Calculated properties

MgMn2Se3 (space group Immm) by r2SCAN -> single-crystal elastic constant C44 41.4 GPa, single-crystal elastic constant C55 43.3 GPa, single-crystal elastic constant C66 41.8 GPa
Nb2NiAs (space group P2_1/m) by r2SCAN -> calculated band-gap energy 0.00 eV
FrReF6 (space group R-3m) by r2SCAN -> in-plane (ab) hole effective mass 45 m_0, hole effective mass along the c axis 43 m_0
MgMnS2 (space group R3m) by r2SCAN -> effective mass of electrons in the (001) plane 1.5 m_0, electron effective mass along the c axis 1.5 m_0
LaIrZn2 (space group Cmcm) by r2SCAN (remark: metallic, and in good metals electrons carry most of the heat) -> bulk-to-shear modulus ratio 3.59, longitudinal elastic wave velocity (vl) 3.32 km s⁻¹, speed of sound (transverse waves) 1.50 km s⁻¹, Debye-averaged speed of sound 1.69 km s⁻¹, T_Debye 186 K, glass limit of κ_lat 0.48 W/m-K
Zr3Mo4 (space group I4/mmm) by r2SCAN -> nearest-neighbour spacing d(Mo–Mo) 2.68 Å, Zr–Mo nearest-neighbor distance 2.93 Å
KSi2P3 (space group C2/c) by r2SCAN shifted to the HSE06 gap -> calculated offset of the absorption onset above the band gap 0.81 eV, direct absorption onset at α = 10 μm⁻¹ 2.89 eV, direct absorption coefficient at 589 nm 0.14 per μm, η_max of an ideal 0.5 μm thick solar cell (direct transitions only) 10.3 %
Sc2Ir3In (space group P-3m1) by r2SCAN -> ħω_p (intraband, unscreened) 1.81 eV, lowest plasmon energy 13.62 eV, localised surface plasmon Q factor (−ε1/ε2) for 633 nm light 0.25, solar absorptance αs (opaque) 42 %, T_vis of a 10 nm film 32 %, width of the energy range where the principal components of Re ε differ in sign 0.00 eV
Ag2Ge3Te4 (space group C2/m) by HSE06 -> calculated band-gap energy 0.64 eV
RbBiHgF6 (space group P312) by r2SCAN shifted to the HSE06 gap -> direct absorption onset at α = 1 μm⁻¹ 4.97 eV, calculated offset of the absorption onset above the band gap 0.03 eV, direct absorption onset at α = 10 μm⁻¹ 4.97 eV, direct absorption coefficient at 589 nm 0.00 per μm, η_max of an ideal 0.5 μm thick solar cell (direct transitions only) 0.0 %
Ta6PtGa (space group Pm-3) by r2SCAN -> enthalpy of formation -0.30 eV/atom
HgCd3O4 (space group Pmn21) by GW (G0W0@HSE06) -> quasi-particle pole strength at the valence band top 0.72, quasiparticle weight at the conduction band minimum 0.79
Ti4InC2 (space group R-3m) by r2SCAN -> mean atomic volume 14.2 Å^3/atom
C2HCsN8 (space group Pc) by r2SCAN+rVV10 -> mean atoms-in-molecules (AIM) charge on Cs 0.90 e, mean atoms-in-molecules (AIM) charge on C 1.07 e, mean atoms-in-molecules (AIM) charge on N -0.45 e, mean atoms-in-molecules (AIM) charge on H 0.58 e
C26H22MnN12 (space group P-1) by r2SCAN+rVV10 -> energy above the convex hull 232 meV atom⁻¹, E_coh per atom 5.10 eV/atom, ρ 1.50 g/cm^3
Mn3RhTe8 (space group R-3m) by r2SCAN+rVV10 (remark: metallic, and in good metals electrons carry most of the heat) -> bulk-to-shear modulus ratio 2.67, longitudinal elastic wave velocity (vl) 2.69 km s⁻¹, speed of sound (transverse waves) 1.34 km s⁻¹, Debye-averaged speed of sound 1.51 km s⁻¹, T_Debye 150 K, glass limit of κ_lat 0.34 W/m-K
Cu6Al5 (space group Cmmm) by r2SCAN -> ħω_p (intraband, unscreened) 6.25 eV, lowest of the three principal unscreened plasma energies 5.89 eV, lowest plasmon energy 15.99 eV, localised surface plasmon Q factor (−ε1/ε2) for 633 nm light 0.03, solar absorptance αs (opaque) 31 %, T_vis of a 10 nm film 12 %
SrCo2O4 (space group Pmmn) by r2SCAN+U shifted to the HSE06 gap -> n∞ 2.16, ε∞ 4.66, refractive index at a wavelength of 589 nm 2.24, birefringence Δn at long wavelengths 0.129, birefringence Δn at 589 nm 0.152, Abbe number 20
CuInF6 (space group R-3) by r2SCAN -> effective mass of electrons in the (001) plane 10 m_0
Pd2RhSe4 (space group P-1) by r2SCAN -> L* 78, a* value 0.00, colour coordinate b* 2, C*ab 2
C10H8CdCl2N2 (space group C2/c) by r2SCAN+rVV10 -> principal component of the electric field gradient at the nitrogen site -7.58 ×10²¹ V/m², asymmetry parameter of the electric field gradient at N 0.16, N NQCC (absolute value) 3.75 MHz, highest nuclear quadrupole resonance frequency of nitrogen 2.96 MHz, principal component of the electric field gradient at the cadmium site 7.84 ×10²¹ V/m², asymmetry parameter of the electric field gradient at Cd 0.42
CrN (space group F-43m) by r2SCAN -> magnetization M 1.06 μ_B/atom
Sr4GaSn3 (space group Pmm2) by r2SCAN -> free-carrier plasma frequency 2.09 eV, square root of the mean-square Fermi velocity 4.52 ×10⁵ m/s, ρλ 56.0 ×10⁻¹⁶ Ω m², lowest plasma frequency ωp 0.54 eV, maximum plasma frequency 3.06 eV, resistivity × MFP along the best axis 28.1 ×10⁻¹⁶ Ω m²
HfCoRu2B (space group P4/mmm) by r2SCAN -> interband contribution to ε2 at 0.5 eV 28, interband contribution to ε2 at 0.75 eV 28, interband contribution to ε2 at 1 eV 18, interband contribution to ε2 at 1.25 eV 17, interband contribution to ε2 at 1.5 eV 17, interband contribution to ε2 at 2 eV 18